With r2SCAN ΔSCF, we obtain for the O atom (of those within 4 Å) whose 1s level changes most at interstitial H (charge -1) in amorphous InGaZnO₄ quenched at 270 K/ps (remark: not checked against measurements; a learned potential made the glass; without the cell's charged background, about 0.2 eV higher per unit of positive charge; some sites aren't minima in HSE06; some sites include a lasting rearrangement of the glass; most sites probably have a lower form) a mean O 1s core-level binding-energy shift over the 4 sites bonded to 1 In, 1 Ga and 1 Zn (relative to the O mean in the defect-free film) of -0.17 eV and a mean O 1s core-level binding-energy shift over the 4 sites bonded to 1 In, 1 Ga and 2 Zn (relative to the O mean in the defect-free film) of -0.32 eV.